Compound & Space group & System & Functional & Remark & Result \\
\hline
triclinic Ge$_4$Se$_3$S & P$\bar{1}$ & Co interstitial defect, alloy with ordered site occupancies & r2SCAN+rVV10 & this charge state isn't settled & Q$_{Bader}$(Co), q = +2 0.39 e \\
sphalerite (zinc sulphide) & - & Co interstitial defect & r2SCAN & - & Q$_{Bader}$(Co), q = +2 0.88 e; Q$_{Bader}$(Co), q = +1 0.61 e; Q$_{Bader}$(Co), q = 0 0.26 e; Q$_{Bader}$(Co), q = -1 0.02 e \\